{"formula": "sodium palladium iron fluoride NaPdFeF6", "sg": "P4_2nm, No. 102", "xc": "DFT (r2SCAN)", "maximum spin magnetic moment on a single atom [μ_B]": 4.240}
{"formula": "Ni4TiPbO8", "sg": "F-43m", "xc": "DFT (r2SCAN)", "remark": "not the ground state", "maximum spin magnetic moment on a single atom [μ_B]": 1.621}